First-principles data

1. CaTaRu2 [#123]: DFT (r2SCAN) density of states at the Fermi level 0.40 per eV per atom